Computed values

Task: estimate the r2SCAN+rVV10 result for Hf2Rh (space group Fd-3m).
Answer: V/N 19.2 Å³/atom

Task: estimate the r2SCAN result for ZrNiGe (space group P$\bar{6}$2m, hexagonal).
Answer: V/N 15.6 Å³/atom

Q: What does r2SCAN give for Li$_2$SnN$_2$ (space group P$\bar{3}$m1, trigonal)?
A: The V/N is 10.0 Å³/atom.

Q: What does r2SCAN give for LaFe$_4$Al$_8$ (space group I4/mmm, tetragonal)?
A: The V/N is 15.3 Å³/atom.